First-principles data

MgSn3 in I4/mmm, indium-on-tin substitution (In_Sn) (site 2 of 2), 1 out of 24 by DFT (PBEsol) => lattice parameter a 4.557 angstrom, cell length c 9.629 angstrom, ⟨d⟩ from the doped site to its 12 NNs 3.276 angstrom, volume change per atom -0.058 %
Ga2Al6N5P3 in Cm, germanium-on-phosphorus substitution (Ge_P) (site 1 of 3), 1 out of 9 by r2SCAN meta-GGA => lattice parameter a 5.813 angstrom, unit-cell parameter b 3.357 angstrom, cell length c 22.89 angstrom, ⟨d⟩ from the doped site to its 4 NNs 2.314 angstrom, volume change per atom 0.132 %
TiTa2 in I4/mmm, Sn substituting for Ta, 1 in 18 by r2SCAN meta-GGA => lattice parameter a 3.318 angstrom, cell length c 9.707 angstrom, ⟨d⟩ from the doped site to its 14 NNs 3.076 angstrom, volume change per atom 0.460 %
Zr4AuN3 in P63/mmc, sulfur-on-nitrogen substitution (S_N) (site 2 of 2), 1 out of 18 by r2SCAN meta-GGA => lattice parameter a 3.292 angstrom, cell length c 24.70 angstrom, ⟨d⟩ from the doped site to its 6 NNs 2.472 angstrom, volume change per atom 1.687 %